| crystal | symmetry | case | theory | remark | anisotropic component (A∥ − A_iso)/2 of the ⁹¹Zr hyperfine tensor [MHz] |
|---|---|---|---|---|---|
| monoclinic ZrO2 | No. 14 | F_i–H_i, charge -1, spin 1/2, about C1 symmetry, nucleus: Zr with 7 O at 2.06 to 2.28 Å, 3.34 Å from the atom with the most spin | PBEsol on HSE06 geometries | hardly checked against measurements for such a metal; this charge is never the stable one; the orbital term is left out, and may be large; the isotropic part lacks core polarization | -1.51 |
| HfZrO4 | Pc | Ti on Hf's site, polar orthorhombic phase, Hf and Zr in alternate (001) planes, charge +1, spin 1/2, about C1 symmetry, nucleus: Zr with 7 O at 2.03 to 2.29 Å, 2.29 Å from the atom with the most spin | r2SCAN on HSE06 geometries | hardly checked against measurements for such a metal; a lower, rearranged state exists; the isotropic part lacks core polarization; in a test radical the isotropic part was over 25% off the all-electron value | -0.69 |